First-principles data

We ran transition-state theory on rev-vdW-DF2//r2SCAN+rVV10 on the reaction [C4H10O3Si]H* + Hf(NMe2)4 → [C4H10O3Si]Hf(NMe2)3* + HNMe2 (Hf(NMe2)4 = tetrakis(dimethylamido)hafnium) at a full inhibitor layer of butyltrihydroxysilane (bound by Si(nBu)(OH)3 + OH* → SiC4H11O3* + H2O; 4.2 per nm²) on amorphous HfO₂ surface with an OH density of 6.7 nm⁻² (supercell area 1.19 nm², p_gas = 10 Pa) (remark: not checked against measurements; one patch of a glass that a learned potential made; the reference layer relaxed to a lower form; with estimated vibrations) and found that its log10 of the net rate per site in s⁻¹, ignoring competing reactions (150 °C) is -4.3, its log10 of the net rate per site in s⁻¹, ignoring competing reactions (250 °C) is -4.6 and its log10 of the net rate per site in s⁻¹, ignoring competing reactions (350 °C) is -4.8.